Computed values

[DFT-r2SCAN] MgRh7 in Fm-3m: ε_2 at 3 eV excluding the intraband (Drude) term = 13, ε_2 at 5 eV excluding the intraband (Drude) term = 4.6
[DFT-r2SCAN] TiTaCAs in P-3m1, trigonal: centre of gravity of the occupied As 4s states with respect to the Fermi energy = -11.81 eV, 4p orbital population per As atom (occupied states) = 3.7, centre of gravity of the occupied As 4p states with respect to the Fermi energy = -3.87 eV